crystal, space group, case, method, remark, result
MnGaGe, "P4/nmm, tetragonal", -, DFT-r2SCAN, -, bulk elastic modulus 76 GPa
MgIn2Se2S2, R-3m, -, r²SCAN+rVV10, -, magnetic moment 0.0 μ_B/atom
C6H5OF, P21, (012) surface, r²SCAN+rVV10, -, specific surface energy 0.2 J/m2
barium hexafluorosilicate (BaSiF₆), "R3̄m, rhombohedral", (112̄0) face, DFT-r2SCAN, -, ionization energy 9.1 eV
YPaC2, R-3m, -, DFT-r2SCAN, -, elastic shear modulus 92 GPa; tensile modulus 231 GPa
chalcopyrite CuGaTe2, I-42d, (111) surface, r²SCAN+rVV10, may be polar, specific surface energy 0.6 J/m2
NiAl5, I4/mcm, -, "r²SCAN+DMFT at 600 K with a fixed double counting, paramagnetic", -, "DMFT gap in the paramagnetic phase 0.0 eV; DFT+DMFT mass enhancement factor 1.03; DMFT electronic specific heat coefficient per formula unit 2.7 mJ/(mol K²); largest equal-time local moment along one axis in DMFT 0.94 μ_B; DMFT long-time local moment along one axis in the paramagnetic state, maximum over sites 0.00 μ_B"
K₄ZnP₂(101̄7) surface, "R3̄m, rhombohedral", -, DFT-r2SCAN, -, specific surface energy 0.3 J/m2
Hf₃Ni₄As₄, "Pm, monoclinic", -, DFT-r2SCAN, -, formation energy from the elements -0.8 eV/atom
zinc-blende CdSe, F-43m, -, HSE06+D3, -, magnetic moment 0.0 μ_B/atom
YCuTe2, P3m1, -, DFT-r2SCAN, -, magnetic moment 0.0 μ_B/atom
ordered Sb₂Se₀.₇₅S₂.₂₅, "P1̄, triclinic", -, r²SCAN+rVV10, -, atomic volume 25 A^3/atom